Simulation summary

- monoclinic Rb3Ce2TbS6 (space group C2/m): r2SCAN+rVV10 site-projected moment m(Ce), neglecting Tb-4f moments 0.99 μB
- monoclinic Rb2CeTbSe4 (space group P2/m): r2SCAN+rVV10 site-projected moment m(Ce), neglecting Tb-4f moments 1.01 μB